Q: What does N12 give for Fe₇Ni [I4/mmm, #139]?
A: The net magnetization is 2.15 Bohr magnetons per atom.

Q: What does r2SCAN+D3(BJ) give for tetragonal O₇Ru₂Sr₃ (ε_biax = +1% in the (110) plane)?
A: The net magnetization is 0.34 Bohr magnetons per atom.

Task: estimate the DFT (r2SCAN) result for Bi₂NiU [P4/nmm, #129] (remark: not the ground state).
Answer: net magnetization 0.58 Bohr magnetons per atom

Task: estimate the DFT (r2SCAN) result for Eu2Au4AgSn3 [P-4m2].
Answer: net magnetization 1.40 Bohr magnetons per atom

Task: estimate the DFT (r2SCAN) result for FeLiSe₂ [P6₃mc, #186].
Answer: net magnetization 0.25 Bohr magnetons per atom

Q: What does rev-vdW-DF2 give for Co₄NNi₄ [I4/mmm, #139] (uniaxial [001] strain of +1.2%)?
A: The net magnetization is 0.79 Bohr magnetons per atom.

Q: What does TASK give for Ca₄Co₃Ir₃Pb₂ [R3̄m, #166] (ε_biax = +3% in the (0001) plane, all other strains zero)?
A: The net magnetization is 0.39 Bohr magnetons per atom.

Task: estimate the DFT (PBEsol) result for Mn₂S₂SeSn [C2/m, #12] (remark: not the ground state).
Answer: net magnetization 0.80 Bohr magnetons per atom

Q: What does DFT-LDA give for CoV [Pm3̄m, #221] (+1% [110] uniaxial strain, lateral dimensions fixed)?
A: The net magnetization is 0.82 Bohr magnetons per atom.

Q: What does DFT (r2SCAN) give for CuGaMn₂N [P4/mmm, #123] (remark: not the ground state)?
A: The net magnetization is 1.35 Bohr magnetons per atom.

Q: What does DFT (r2SCAN) give for corundum-type O₃V₂ [R3̄c, #167] (+3.38% [0001]/[112̄0] shear strain)?
A: The net magnetization is 0.80 Bohr magnetons per atom.

Task: estimate the DFT (PBEsol) result for Ir₂MnTa [Pmmm, #47] (ε_biax = +1.5% in the (001) plane, all other strains zero) (remark: not the ground state).
Answer: net magnetization 0.00 Bohr magnetons per atom

Q: What does PBEsol+SOC give for IrMnNiTa [Pmmm, #47]?
A: The net magnetization is 0.44 Bohr magnetons per atom.

Q: What does rVV10 give for Co₃W [P6̄m2, #187]?
A: The net magnetization is 0.98 Bohr magnetons per atom.

Task: estimate the DFT (PBEsol) result for MnNi₂P [P4/mmm, #123] (remark: doubtful: it relaxed to a cell whose proportions differ from the given one's by over 8%).
Answer: net magnetization 0.00 Bohr magnetons per atom

Task: estimate the WC result for In₅Mn₄Ni [P4/mmm, #123].
Answer: net magnetization 1.32 Bohr magnetons per atom

Q: What does DFT (PBEsol) give for Co₇CuMoTa₃ [P3m1, #156]?
A: The net magnetization is 0.25 Bohr magnetons per atom.

Q: What does mBEEF give for Co₂Fe₃Ni₇ [C2, #5] (ε_biax = -1% in the (001) plane)?
A: The net magnetization is 1.45 Bohr magnetons per atom.

Q: What does DFT-LDA give for AuCoRh [P4/nmm, #129]?
A: The net magnetization is 0.63 Bohr magnetons per atom.

Task: estimate the DFT-LDA result for MnCoIn [I4mm].
Answer: net magnetization 1.37 Bohr magnetons per atom

Q: What does DFT (PBEsol) give for C₄CrMoSi₂ [P3m1, #156] (same cell size and shape as NbMoSi₂C₄)?
A: The net magnetization is 0.19 Bohr magnetons per atom.

Task: estimate the DFT (r2SCAN) result for Ir₇Mn₂ [P3̄1m, #162] (remark: not the ground state).
Answer: net magnetization 0.67 Bohr magnetons per atom

Q: What does DFT (PBEsol) give for Co₃Fe₃Pd₂ [P4mm, #99] (external pressure of 3 GPa)?
A: The net magnetization is 1.74 Bohr magnetons per atom.

Task: estimate the DFT (r2SCAN) result for Cr₂FeGaN [P4/mmm, #123] (ε_biax = -1.2% in the (001) plane).
Answer: net magnetization 1.42 Bohr magnetons per atom

Q: What does vdW-DF2 give for LaMnPdSb₂ [P4/nmm, #129]?
A: The net magnetization is 0.69 Bohr magnetons per atom.

Q: What does DFT (PBEsol) give for Fe₅Ni₄Pt₄ [I4/m, #87]?
A: The net magnetization is 1.36 Bohr magnetons per atom.

Task: estimate the TASK result for MnSeTe [P3m1, #156].
Answer: net magnetization 1.03 Bohr magnetons per atom

Q: What does r2SCAN+D3(BJ)-ATM give for O₁₂V₂W₃ [Pbcn, #60]?
A: The net magnetization is 0.24 Bohr magnetons per atom.

Task: estimate the DFT-LDA result for O₆Ta₂Ti [C2/m, #12] (C2/m-ordered, unlike-pair fraction 67%).
Answer: net magnetization 0.12 Bohr magnetons per atom

Q: What does DFT-LDA give for Mg7CuO8 [P4/mmm]?
A: The net magnetization is 0.05 Bohr magnetons per atom.

Q: What does hybrid DFT (HSE06) give for CeO₄W [C2/c, #15]?
A: The net magnetization is 0.33 Bohr magnetons per atom.

Task: estimate the hybrid DFT (HSE06) result for Co2RuPd [P21/m].
Answer: net magnetization 1.45 Bohr magnetons per atom